Calculated properties

* Co in Fm-3m, free-standing 1 nm thick (111) film, 5 atomic layers, 300 K, current along [10-1]: r2SCAN on rescaled PBEsol geometries (remark: not checked against measurements; a lower magnetic state may have been missed) ballistic conductance per unit width at E − EF = -0.2 eV 15.5 G₀/nm, ballistic conductance per unit width at E − EF = -0.1 eV 15.4 G₀/nm, ballistic conductance per unit width at E − EF = +0.1 eV 15.7 G₀/nm, ballistic conductance per unit width at E − EF = +0.2 eV 15.5 G₀/nm
* Si0.5Ge0.5(100)-(2×1), with one H on each dimer atom, etch step (*Ge)Ge(OH)3 + H2O(g) + H2O(g) → *GeH + Ge(OH)4(g) + H2O(g) (H2O breaking the last Ge-Ge back bond, with a second H2O as the proton's relay; once the site has reacted with 2 H2O), 1.22 nm² cell: rev-vdW-DF2//r2SCAN+rVV10 (remark: r2SCAN+rVV10 missed its lab check on barriers; a higher saddle may lie on the way; a lower path may exist; one random arrangement of the alloy) reaction barrier with respect to the adsorbed reactant 1.70 eV, energy of the transition state relative to the isolated reactants 0.73 eV, reverse reaction barrier with the products still adsorbed 1.23 eV